DFT results

Crystal; System; Method; Remark; Result
InCl3 on partially silylated alpha-cristobalite SiO2(101) with 2.4 OSiMe3 and 2.4 OH per nm²; coverage 0.61 per nm², intact; r2SCAN+rVV10; "not checked against measurements; distant slab atoms move, so it may depend on the cell's size; one of several forms of this termination; counts from the monomer, though the vapour can be largely dimers"; E_ad (negative values indicate attraction to the surface) -1.21 eV
Al(CH3)2Cl on mono-H-terminated Si(100)-2×1 (one H per dimer atom); coverage 0.85 per nm², intact; ωB97M-V//r2SCAN+rVV10; "not checked against measurements; counts from the monomer, though the vapour can be largely dimers"; E_ad (negative values indicate attraction to the surface) -0.66 eV
XeF2 adsorbed on 4H-SiC(0001) with monolayer H termination of the top Si atoms; coverage 1.02 per nm², intact; HSE06-D3//r2SCAN+rVV10; "not checked against measurements; at best metastable, as a reacted form is lower in r2SCAN+rVV10"; E_ad (negative values indicate attraction to the surface) -0.26 eV
Nb(NtBu)(NEt2)3 adsorbed on hydroxylated α-Al2O3(0001), with 15.3 bridging OH per nm²; coverage 0.73 per nm², intact; r2SCAN+rVV10; not checked against measurements; E_ad (negative values indicate attraction to the surface) -1.23 eV
SiCl2 on the mixed cobalt/silicon-terminated CoSi2 (110) surface; -; optB88-vdW//rev-vdW-DF2; the same calculation in rev-vdW-DF2 missed its lab check; "adsorption energy, with more negative values meaning stronger binding -2.15 eV; formation energy relative to HCl(g), SiH4(g) and H2(g) -2.40 eV"
HfCl4 adsorbed on bare GaP(110); coverage 0.80 per nm², intact; HSE06-D3//r2SCAN+rVV10; the same calculation in r2SCAN+rVV10 missed its lab check; E_ad (negative values indicate attraction to the surface) -1.81 eV
C2H2 on the mixed aluminum/iridium-terminated IrAl (110) surface; -; RPBE//rev-vdW-DF2; the same calculation in rev-vdW-DF2 missed its lab check; "adsorption energy, with more negative values meaning stronger binding -2.08 eV; formation energy (reference species: CH4(g), H2(g)) 2.46 eV"
O3 adsorbed on single-layer WSe2 without a substrate; coverage 0.66 per nm², intact; r2SCAN+rVV10; "not checked against measurements; the gap nearly closes, so it's sensitive to the cell and method"; E_ad (negative values indicate attraction to the surface) -0.34 eV
HN(CH3)2 adsorbate on an ε-TaN(10-11) slab with N termination; -; rev-vdW-DF2; this method missed its lab check; "adsorption energy, with more negative values meaning stronger binding -1.92 eV; formation energy relative to CH4(g), NH3(g) and H2(g) -0.03 eV"
NF3 adsorbed on β-Si3N4(0001) with 6.0 F and 6.0 NH per nm²; coverage 0.67 per nm², intact; HSE06-D3//r2SCAN+rVV10; not checked against measurements; E_ad (negative values indicate attraction to the surface) -0.17 eV
adsorbed SiH2I2 on the O-terminated TiN(111) surface, where O fully occupies the next N layer and every third O carries one H; coverage 1.08 per nm², intact; r2SCAN+rVV10; "not checked against measurements; an idealized termination"; E_ad (negative values indicate attraction to the surface) -0.60 eV
SiH2Cl2 adsorbed on bare rutile-phase TiO2(110); coverage 0.87 per nm², intact; RPBE-D3//r2SCAN+rVV10; "not checked against measurements; depends on the slab's thickness; at best metastable, as a reacted form is lower in r2SCAN+rVV10"; E_ad (negative values indicate attraction to the surface) -0.65 eV
Ru(EtCp)2 adsorbed on fluorinated monoclinic ZrO2(-111), with 18.0 F per nm²; coverage 0.75 per nm², intact; HSE06-D3//r2SCAN+rVV10; "not checked against measurements; the surface is metastable, as it has a lower form"; E_ad (negative values indicate attraction to the surface) -0.87 eV
EtCpH adsorbed on Al/Co-terminated CoAl(110); EtCpH: 1-ethylcyclopentadiene; rev-vdW-DF2; this method missed its lab check; "adsorption energy, with more negative values meaning stronger binding -2.00 eV; formation energy (reference species: CH4(g), H2(g)) 5.10 eV"
adsorbed HN(CH3)2 on the Si-terminated (011) surface of MnP-type RhSi (axis convention b < a < c); -; optB88-vdW//rev-vdW-DF2; the same calculation in rev-vdW-DF2 missed its lab check; "adsorption energy, with more negative values meaning stronger binding -1.62 eV; formation energy relative to CH4(g), NH3(g) and H2(g) 0.26 eV"
Rh(acac)3 adsorbed on B-precovered Rh(111) (23.5 B/nm²); 1.57 nm² cell, acac: acetylacetonate; RPBE//rev-vdW-DF2; "the same calculation in rev-vdW-DF2 missed its lab check on clean surfaces; the surface itself rearranges; the layer has a lower arrangement that the search missed; the search may have missed a lower arrangement of the layer"; "adsorption energy, with more negative values meaning stronger binding 0.25 eV; weakening of adsorption relative to the clean surface (positive if weaker) -1.30 eV"
HNMe2 adsorbed on bare C54-TiSi2(001); coverage 0.64 per nm², intact; rev-vdW-DF2; "not checked against measurements; the thin slab distorts; the surface is metastable, as it has a lower form"; E_ad (negative values indicate attraction to the surface) -1.40 eV
Si2Cl6 adsorbed on Co/Si-terminated CoSi(100); -; r2SCAN+rVV10//rev-vdW-DF2; "the same calculation in rev-vdW-DF2 missed its lab check; some starts fell apart, so it may be short-lived; the slab's lower magnetic state isn't used"; "adsorption energy, with more negative values meaning stronger binding -1.86 eV; formation energy relative to HCl(g), SiH4(g) and H2(g) -6.78 eV"
NO/AlN(10-10), clean surface; coverage 1.08 per nm², intact; RPBE-D3//r2SCAN+rVV10; not checked against measurements; E_ad (negative values indicate attraction to the surface) -1.21 eV
Al(CH3CH(CH2)CH3)2(N(CH3)2) adsorbed on Al-terminated γ-TiAl(110); -; RPBE//rev-vdW-DF2; the same calculation in rev-vdW-DF2 missed its lab check; "adsorption energy, with more negative values meaning stronger binding -0.24 eV; formation energy referenced to solid Al and gas-phase CH4, NH3 and H2 8.24 eV"
pyrrole adsorbed on diamond(100)-(2×1), with one H on each dimer atom; coverage 0.99 per nm², intact; RPBE-D3//r2SCAN+rVV10; not checked against measurements; E_ad (negative values indicate attraction to the surface) -0.33 eV
SiMe3F adsorbed on bare Cu(111); coverage 1.14 per nm², intact; rev-vdW-DF2; the same calculation in r2SCAN+rVV10 missed its lab check; E_ad (negative values indicate attraction to the surface) -0.35 eV
cyclo[CH2CH2CH2CHCH] adsorbed on Si-terminated TiSi(210) (axes b < c < a); -; optB88-vdW//rev-vdW-DF2; the same calculation in rev-vdW-DF2 missed its lab check; "adsorption energy, with more negative values meaning stronger binding -0.91 eV; formation energy (reference species: CH4(g), H2(g)) 3.90 eV"
bare m-HfO2(-111) with adsorbed C2H6; coverage 0.76 per nm², intact; rev-vdW-DF2//r2SCAN+rVV10; -; E_ad (negative values indicate attraction to the surface) -0.32 eV
surface-bound MoOCl3 on silicon-terminated Mo5Si3(110); -; r2SCAN+rVV10//rev-vdW-DF2; "the same calculation in rev-vdW-DF2 missed its lab check; a bond is so stretched that an adsorbate may be little more than its pieces"; "adsorption energy, with more negative values meaning stronger binding -3.58 eV; formation energy referenced to solid Mo and gas-phase HCl, H2O and H2 -4.05 eV"
SiHMe3 adsorbed on bare NiAl(110); coverage 1.08 per nm², intact; r2SCAN+rVV10; this method missed its lab check; E_ad (negative values indicate attraction to the surface) -0.56 eV
3-hexyne adsorbed on Mo(110), with half a layer of O in threefold hollows (2×1); coverage 0.89 per nm², intact; rev-vdW-DF2; "not checked against measurements; a bond of the surface opens"; E_ad (negative values indicate attraction to the surface) -3.25 eV
Si2Cl6 adsorbed on (111)-oriented NiSi with Ni/Si termination after predeposition of 2.6 Si atoms/nm²; 1.16 nm² cell; optB88-vdW//rev-vdW-DF2; the same calculation in rev-vdW-DF2 missed its lab check on clean surfaces; "adsorption energy, with more negative values meaning stronger binding -0.70 eV; weakening of adsorption relative to the clean surface (positive if weaker) 0.00 eV"
EtOH adsorbed on Ge(100)-(2×1), with one H on each dimer atom; coverage 0.78 per nm², intact; ωB97M-V//r2SCAN+rVV10; not checked against measurements; E_ad (negative values indicate attraction to the surface) -0.40 eV
CHCOH on the (10-15) surface of ruthenium; -; r2SCAN+rVV10//rev-vdW-DF2; the same calculation in rev-vdW-DF2 missed its lab check; "adsorption energy, with more negative values meaning stronger binding -4.18 eV; formation energy relative to CH4(g), H2O(g) and H2(g) 1.81 eV"
H2O adsorbed on fluorinated hexagonal La2O3(0001), with 15.0 F per nm²; coverage 0.83 per nm², intact; RPBE-D3//r2SCAN+rVV10; "not checked against measurements; one of several forms of this termination; the surface is metastable, as it has a lower form; a bond of the surface opens"; E_ad (negative values indicate attraction to the surface) -0.63 eV
MeOH adsorbed on bare Pd(111); coverage 0.95 per nm², intact; RPBE; the same calculation in r2SCAN+rVV10 missed its lab check; E_ad (negative values indicate attraction to the surface) -0.06 eV